According to r2SCAN, Ti4Mo3Ga (Pmmm) has a first-neighbor distance r(Ti–Mo) of 2.62 Å and a first-neighbor distance r(Ti–Ga) of 2.77 Å.
At the r2SCAN level, Y4CoGa3 (Pmm2) shows a plasma energy ħω_p of 2.62 eV, an rms electron group velocity at E_F of 3.15 ×10⁵ m/s, a product of resistivity and mean free path of 23.9 ×10⁻¹⁶ Ω m², a min. plasma freq. of 1.49 eV, a largest intraband plasma frequency of 3.20 eV and a figure of merit ρλ along the optimal transport axis of 16.7 ×10⁻¹⁶ Ω m².
According to r2SCAN+rVV10, Cs3AlP2 (P2_1/c) has an effective electron mass in the b direction of 0.35 m_e, an effective electron mass along c* of 0.40 m_e and an a-axis electron effective mass of 0.52 m_e.
According to r2SCAN, GdFe2B2 (I4/mmm) has an interband imaginary permittivity ε″ at 0.5 eV of 48, an interband imaginary permittivity ε″ at 0.75 eV of 31, an interband imaginary permittivity ε″ at 1 eV of 26, an interband imaginary permittivity ε″ at 1.25 eV of 25, an interband imaginary permittivity ε″ at 1.5 eV of 24 and an interband imaginary permittivity ε″ at 2 eV of 16.
According to r2SCAN, CaAg3Ga2 (P6/mmm) has a reflectance dip wavelength of 580 nm and a reflectance at the dip of 63 %.
According to HSE06, C4H8Cl2N8Zn (P-1) has a calculated energy gap of 5.84 eV.
According to r2SCAN, TbBi2O4Br (P4/mmm) has an EFG V_zz (Bi) of -22.8 ×10²¹ V/m², an asymmetry parameter of the electric field gradient at Bi of 0.00, an absolute value of eQV_zz/h at the bismuth nucleus of 232 MHz, a highest zero-field quadrupole resonance frequency of the Bi nuclei of 38.7 MHz, an EFG V_zz (O) of 6.67 ×10²¹ V/m² and an asymmetry parameter of the electric field gradient at O of 0.90.
According to r2SCAN, CdO (R3m) has an electron DOS effective mass of 0.050 m_e, a 300 K effective density of conduction-band states N_C of 2.8e+17 cm⁻³, an energy offset of the second conduction band from the first of 3.07 eV, a hole effective mass of 1.8 m_e, a valence-band density-of-states effective mass of 2.8 m_e and a valence band effective density of states N_v at 300 K of 1.2e+20 cm⁻³.